MoSi$_2$ (I4/mmm), sodium in an interstitial position by PBEsol on r2SCAN geometries (remark: not checked against measurements; may not be converged with the cell's size; it pushes an atom of Si off its site) -> solution energy (against bulk Na) 7.63 eV
barium-doped HfO$_2$ in the polar Pca2_1 phase, Ba on 3.12% of cation sites with compensating V_O on 1.56% of O sites, (111) thin film, in-plane biaxial strain 0%, one Hf$_{31}$BaO$_{63}$ quasirandom supercell, homogeneous ferroelectric switching along the polar/spacer layer-exchange path by r2SCAN+rVV10 (remark: not checked against measurements) -> energy of the reversed state relative to the start, with the dopants left in place 31.5 meV per formula unit, spontaneous polarization (half the charge switched along c) 49.7 μC/cm², spontaneous polarization (normal to the film) 28.9 μC/cm²
tetragonal (P42/nmc) Hf0.5Zr0.5O2 with Nb on 12.5% of the cation sites and compensating vacancies on 3.12% of the cation sites, stress-free, one quasi-random Zr14Hf13Nb4O64 cell by DFT (LDA) (remark: the same calculation in r2SCAN+rVV10 missed its lab check; the tetragonal cell is distorted, and is tetragonal only on average) -> energy relative to the polar Pca21 phase 25.5 meV per formula unit
aqueous-phase B–O hydrolysis of the borosilicate glass model BF$_2$–OSi(OH)$_3$ with H$_3$O⁺ as the acid, explicit solvation by 3 further H2O, 1 mol dm⁻³ etchant, by an associative mechanism by ωB97M-V/C-PCM//B3LYP-D4 (remark: this method missed its lab check; no saddle was found, so a constrained structure stands in for it; probably too high, as the hydronium must stay beside the bond) -> Gibbs energy of the third transition state relative to the separated reactants (B-O breaks and H transfer, 25 °C) 59.6 kJ/mol
SiBr$_2$I$_2$ on the Si-terminated (021) facet of TiSi$_2$ in the C49 structure (axis convention a < c < b) by detailed balance with unit sticking on r2SCAN+rVV10//rev-vdW-DF2 (remark: the same calculation in rev-vdW-DF2 missed its lab check on binding energies; some starts fell apart, so it may be short-lived) -> log10 of the desorption rate constant in s⁻¹ (200 °C) 12.3, log10 of the desorption rate constant in s⁻¹ (300 °C) 13.1, log10 of the desorption rate constant in s⁻¹ (400 °C) 13.7
Al$_2$O$_3$/cation-terminated In$_{0.5}$Ga$_{0.5}$As(001), Ga atom (bonded to 1 O at 1.80 Å and 2 As at 2.42 to 2.50 Å; 0.0 Å from the defect's centre; 0.9 Å into the In0.5Ga0.5As from the interface) at a Ga dangling bond (backed by two As and one O) (charge +1; 0.9 Å into the In0.5Ga0.5As from the interface) in a stack by r2SCAN ΔSCF on HSE06 geometries (remark: atoms' shifts narrowly missed their lab check; one small model of the interface; the alloy is an ordered stand-in) -> core-level Ga 2p binding-energy shift (relative to the mean line inside the In0.5Ga0.5As without the defect) 0.74 eV
amorphous In-Ga-Zn-O (In:Ga:Zn = 5:1:3), Zn atom (bonded to 4 O; 2.47 Å from the defect) at an O vacancy holding two H (charge +2; as one H on metal and a hydroxyl; the missing O was bonded to 3 In and 1 Ga; nearest metals Ga at 1.8 Å, In at 2.3 Å, In at 2.3 Å, In at 2.3 Å and In at 3.5 Å) by DFT-r2SCAN (remark: not checked against measurements; a learned potential made the glass; without the cell's charged background, about 0.2 eV higher per unit of positive charge; with the core hole its sign may differ) -> initial-state Zn 1s binding-energy shift (relative to its element's mean in the defect-free film) 0.31 eV, initial-state Zn 1s binding-energy shift (relative to the same atom without the defect) 0.29 eV
neutral Mg atom interacting with a neutral Zr atom in vacuum, lowest state found, head-on (180° c.m. scattering), c.m. energies by scalar-relativistic MP2 (remark: not checked against measurements; less sure, as one determinant describes the pair poorly) -> distance of closest approach (at 1 eV) 2.374 Å
HfAl$_2$O$_5$ (amorphous), one He atom, site of lowest insertion energy in one supercell, nearest atom of the unperturbed glass 2.44 Å from its center, tightest contact He–O 2.51 Å by r2SCAN on r2SCAN+rVV10 geometries (remark: not checked against measurements; a learned potential made the glass) -> solution energy (from the free gas, negative if bound) 0.20 eV
hydroxyl-terminated α-Al$_2$O$_3$(0001), 15.3 bridging OH per nm², reaction O-H* + Ir(acac)3 → O-Ir(acac)2* + Hacac (first ligand exchange), cell cross-section 1.37 nm² parallel to the surface by r2SCAN+rVV10 (remark: a structure isn't fully relaxed; crowded by its periodic images) -> zero-point correction to the transition-state energy (relative to the separated reactants) -0.05 eV
SiF$_2$ on the (110) surface of molybdenum precovered with 10.7 oxygen atoms per nm², 1.12 nm² of surface per periodic cell by r2SCAN+rVV10//rev-vdW-DF2 (remark: the same calculation in rev-vdW-DF2 missed its lab check on clean surfaces; the layer rearranges into a higher form than its reference, and a lower one may exist; the layer has a lower arrangement that the search missed) -> adsorption energy (negative if bound) -2.19 eV, change in adsorption energy from the clean surface (positive if weaker) 0.70 eV
diamond cubic Si (Fd-3m), Zn on Si's site, charge 0, spin 1, about C3v symmetry, nucleus: Si with 4 Si at 2.35 to 2.37 Å, 3.84 Å from the atom with the most spin, mean of 6 alike by DFT-HSE06 (remark: the ground state is unsure; sensitive to the k-mesh) -> net spin on the atom (in its Voronoi cell) 0.037 electrons, net s spin on the atom (in its PAW sphere) 0.001 electrons, net p spin on the atom (in its PAW sphere) 0.013 electrons, net d spin on the atom (in its PAW sphere) 0.003 electrons